{"formula": "amorphous InGaZnO_x (In/Ga/Zn molar ratio 3/2/1)", "case": "O atom (bonded to 2 In, 1 Ga and 1 Zn; 2.58 Å from the defect) at an O vacancy holding one H (charge +1; as H on metal; the missing O was bonded to 1 In, 2 Ga and 1 Zn; nearest metals Ga at 1.9 Å, In at 2.4 Å, Zn at 2.5 Å, Ga at 2.6 Å and Ga at 3.5 Å)", "xc": "LAK on r2SCAN geometries", "remark": "such values missed their lab check; a learned potential made the glass", "¹⁷O QCC (C_Q) [MHz]": 1.54}